Calculated properties

When a neutral H interstitial in TiAl5 in Cmmm (36-atom cell) is calculated with HSE06 hybrid DFT, the electronic density of states near the Fermi level (within about 0.4 eV) is 0.456 states/eV per atom.